Calculations on InGaAl2Sb4 (P-42m) with r²SCAN (remark: doubtful) yield an orientationally averaged electronic relative permittivity ε_r,∞ of 12.44, a κ_l,avg (300 K) of 20.81 W/mK, a lattice thermal conductivity perpendicular to the c axis at 300 K of 21.09 W/mK, a c-axis lattice thermal conductivity at 300 K of 20.24 W/mK, a lattice thermal conductivity (κ_xx + κ_yy + κ_zz)/3 at 300 K with one isotope per element of 21.07 W/mK and a directionally averaged long-wavelength refractive index of 3.526.